Task: estimate the PBEsol result for MgO: MgO with 1 B, 1 O and 2 H added, and 2 Mg removed, in charge state −1, structure e1a1c7.
Answer: net change in energy since the start -1.03 eV